First-principles data

Task: estimate the ensemble Monte Carlo (on r2SCAN's valleys corrected by HSE06) result for SiSeS (Pmmn, no. 59) (bands: hse06, direction: fastest, kelvin: 300, field: 100, length: 50).
Answer: peak electron drift velocity 1.73 10⁷ cm/s, E-field to attain 90% of max. electron velocity 100 kV/cm, relative decrease in electron velocity between the peak-velocity field and twice that field 11 %, electron drift velocity vd at E = 100 kV/cm 1.54 10⁷ cm/s, ensemble-averaged electron energy at a field strength of 100 kV/cm 0.119 eV and mean electron velocity over the first 50 nm of travel (E = 100 kV/cm) 1.44 10⁷ cm/s

Task: estimate the ensemble Monte Carlo (on r2SCAN's valleys corrected by HSE06) result for ZnBeS₂ (Cm, no. 8) (bands: hse06, direction: fastest, kelvin: 300, field: 100, length: 50).
Answer: peak electron drift velocity 1.56 10⁷ cm/s, E-field to attain 90% of max. electron velocity 170 kV/cm, relative decrease in electron velocity between the peak-velocity field and twice that field 17 %, electron drift velocity vd at E = 100 kV/cm 1.13 10⁷ cm/s, ensemble-averaged electron energy at a field strength of 100 kV/cm 0.068 eV and mean electron velocity over the first 50 nm of travel (E = 100 kV/cm) 1.07 10⁷ cm/s

Task: estimate the ensemble Monte Carlo (on r2SCAN's valleys corrected by HSE06) result for Na₂BeSe₂ (Ibam, no. 72) (bands: hse06, direction: fastest, kelvin: 300, field: 100, length: 50).
Answer: peak electron drift velocity 1.27 10⁷ cm/s, E-field to attain 90% of max. electron velocity 94 kV/cm, relative decrease in electron velocity between the peak-velocity field and twice that field 14 %, electron drift velocity vd at E = 100 kV/cm 1.18 10⁷ cm/s, ensemble-averaged electron energy at a field strength of 100 kV/cm 0.113 eV and mean electron velocity over the first 50 nm of travel (E = 100 kV/cm) 1.13 10⁷ cm/s

Task: estimate the ensemble Monte Carlo (on r2SCAN's valleys corrected by HSE06) result for Li₂Ge₂S₅ (Pmm2, no. 25) (bands: hse06, direction: fastest, kelvin: 300, field: 100, length: 50) (remark: with couplings borrowed from higher states).
Answer: peak electron drift velocity 1.68 10⁷ cm/s, E-field to attain 90% of max. electron velocity 170 kV/cm, relative decrease in electron velocity between the peak-velocity field and twice that field 12 %, electron drift velocity vd at E = 100 kV/cm 1.17 10⁷ cm/s, ensemble-averaged electron energy at a field strength of 100 kV/cm 0.059 eV and mean electron velocity over the first 50 nm of travel (E = 100 kV/cm) 1.12 10⁷ cm/s